Computed values

[HSE06+SOC] In₀.₂₅Al₀.₅Ga₀.₂₅As₀.₆₂₅P₀.₃₇₅/Al₀.₃₇₅Ga₀.₆₂₅As₀.₆₂₅P₀.₃₇₅ interface, pseudomorphic on GaAs(001): electron barrier from the first layer into the second = -0.004 eV, hole barrier from the first layer into the second = -0.067 eV, calculated first layer's gap = 1.951 eV, calculated second layer's gap = 1.879 eV
[r2SCAN with HSE06 band edges] copper–AlGaN₂ (0001̄) interface (remark: this method failed its lab check): electron barrier = 3.16 eV, hole barrier = 1.02 eV
[hybrid DFT (HSE06)] F-43m GaP(110) on F-43m CuCl(110) (remark: not checked against measurements): valence offset (film less substrate) = 0.05 eV, conduction offset (film less substrate) = -0.09 eV
[r2SCAN+rVV10 with HSE06 band edges] cubic indium arsenide (110) covered by orthorhombic CaAg (111) (remark: this method failed a lab check: a barrier's change between two metals on one substrate): electron barrier = -0.49 eV, hole barrier = 0.78 eV